compound, symmetry, case, functional, remark, result
GeNi2Pt2Si, "P4mm, No. 99", "substitutional cobalt on the nickel site, 1 out of 8", r2SCAN+rVV10, -, substitutional energy 0.43 eV
Ag2Sr2Y, "P4/mbm, No. 127", "substitutional gold on the silver site, 1 out of 12", HSE, doubtful: it includes the strain energy of another functional's geometry, substitutional energy -1.07 eV
Ca2In3Rh, "P63/mmc, No. 194", "neutral interstitial indium, supercell of 36 atoms", HSE, -, density of electronic states g(E) within roughly 0.4 eV on either side of the Fermi level 0.343 states/eV per atom
AuNi5Te8, I-4m2, "Co substituting for Ni (4-fold site), 1 in 10", GGA-PBEsol, -, substitutional energy 0.40 eV
CNTa2, "Cmc21, No. 36", -, HSE03, -, density of electronic states g(E) within roughly 0.2 eV on either side of the Fermi level 0.455 states/eV per atom
TaTi, "P4/nmm, No. 129", "(100) surface plane, 8.2 Å thick film", GGA-PBEsol, -, WF 3.64 eV
CoPt2, "I41/amd, No. 141", -, MACE-MPA-0 (machine-learned potential), -, mean atomic volume 14.3 Å^3/atom
PdSiTi, "P-62m, No. 189", "(10-10) surface plane, 14.7 Å thick film", r2SCAN+SOC, -, density of electronic states g(E) within roughly 0.2 eV on either side of the Fermi level 0.714 states/eV per atom
CaMgSb2, -, "(100) thin film, thickness ≈ 9 Å, indexed as {100} in the underlying tetragonal cell, Li substituted for the outermost Mg", HISS, doubtful: this k-mesh is coarse for a metal, WF 4.06 eV
MgN2Ta, "I41/amd, No. 141", "(101) surface plane, 7.7 Å thick film", MS-B86bl, doubtful: it includes the strain energy of another functional's geometry, surface energy γ 2.04 J/m²
In5NiY3, "P-62m, No. 189", "(10-10) surface plane, 12.8 Å thick film", HSEsol, doubtful: it includes the strain energy of another functional's geometry, surface energy γ 1.15 J/m²
C2N4NbTi5, "P3m1, No. 156", "neutral nitrogen vacancy defect (site 4 of 4), 48-atom cell, chemical potentials of the pure elements", r²SCAN, "doubtful: the cells may differ in a second way, such as a distortion that only some of them made, so their differences needn't come from the stated change", E_f 2.92 eV
A15 Cr3Rh, "Pm-3n, No. 223", "substitutional iron on the rhodium site, 1 out of 8", GGA-PBEsol, "doubtful: the cells may be in different spin or electronic states, so their differences needn't come from the stated change", substitutional energy -0.22 eV
As4In7P2Sb, "Cm, No. 8", "substitutional silicon on the indium site (site 7 of 7), 1 out of 21", PET-OMAD-S (machine-learned potential), -, substitutional energy 0.65 eV
NaBa4CuC2O10, I-42m, "neutral Ba interstitial, 36-atom cell, from the pure elements", r²SCAN, -, E_f 2.51 eV
Co5TaTi6, "Immm, No. 71", -, GGA-PBEsol, without LO-TO splitting, highest optical phonon frequency at Γ 303 cm⁻¹
NNb3Si, "Cmcm, No. 63", "neutral nitrogen vacancy defect, supercell of 30 atoms", r²SCAN, -, density of electronic states g(E) within roughly 0.4 eV on either side of the Fermi level 0.442 states/eV per atom
Zr3Ge2, P4/mbm, "Hf substituting for Zr (6-fold site), 16.7% Hf", r²SCAN, -, density of electronic states g(E) within roughly 0.4 eV on either side of the Fermi level 0.672 states/eV per atom
InAl4As2Sb3, Cm, -, rMS-RPBEl, -, electron band mass 0.27 m_0
Hf6TiN7, R-3, "neutral N vacancy (next to 6 Hf), 28-atom cell", r²SCAN, -, density of electronic states g(E) within roughly 0.4 eV on either side of the Fermi level 0.344 states/eV per atom
In6AlP4As3, Cm, "neutral In vacancy (site 5 of 6), 42-atom cell", SCAN0, -, theoretical HOMO-LUMO energy gap ΔEHL 0.000 eV
Au4GeZn, "Fddd, No. 70", -, HSE, -, density of electronic states g(E) within roughly 0.4 eV on either side of the Fermi level 0.306 states/eV per atom
Ag2TeS2Se, Cmc21, "(010) surface, 4.2 Å film", r²SCAN, -, ionization energy 5.30 eV
MoNbW2, "Imm2, No. 44", -, GGA-PBEsol, -, theoretical VBM–CBM gap 0.00 eV
Ru2PtAl3, P4/mmm, -, GGA-PBEsol, -, density of electronic states g(E) within roughly 0.2 eV on either side of the Fermi level 0.477 states/eV per atom; GH 104.8 GPa; aggregate Young's modulus Y (VRH) 270.4 GPa; second-order elastic constant C11 319.7 GPa; second-order elastic constant C12 176.8 GPa; second-order elastic constant C13 143.8 GPa
AgAl3, "P4/nmm, No. 129", "(001) surface plane, 15.8 Å thick film", HLE17, -, theoretical VBM–CBM gap 0.00 eV
SiSrZn, "P63/mmc, No. 194", "substitutional gallium on the silicon site, 1 out of 8", GGA-PBEsol, -, density of electronic states g(E) within roughly 0.4 eV on either side of the Fermi level 0.344 states/eV per atom
AlTi2, "P63/mmc, No. 194", "(10-10) surface plane, 11.7 Å thick film", HSE12s, -, theoretical VBM–CBM gap 0.00 eV
V2CrCo, P4/mmm, "(110) surface, 4.1 Å film", N12, -, WF 4.16 eV
A15 GeMo3, -, "substitutional iron on the germanium site, 1 out of 8", r²SCAN, doubtful, substitutional energy 0.87 eV
GeRh2Zn, "P4/mmm, No. 123", "substitutional cobalt on the rhodium site, 1 out of 16", r2SCAN+rVV10, -, substitutional energy 1.24 eV
AuInSe3Sn, "Cmcm, No. 63", -, PET-OMat-S (machine-learned potential), -, heat of formation -0.37 eV atom⁻¹